Simulation summary

Within DFT (r2SCAN), scandium sesquiselenide (P21/m, monoclinic) (remark: doubtful) is found to have an electron band mass of 0.81 m₀.
Pb4MgS5 (lead magnesium sulfide) (R-3m, rhombohedral) was studied in DFT (r2SCAN), where its electron band mass equals 0.28 m₀.
Within r2SCAN+rVV10, CaGa2O4 (Fd-3m) is found to have an electron band mass of 0.31 m₀.
Within DFT-PBEsol, Ba4Li3AgP4 (barium lithium silver phosphide) (Imm2, orthorhombic) (remark: doubtful) is found to have an electron band mass of 0.39 m₀.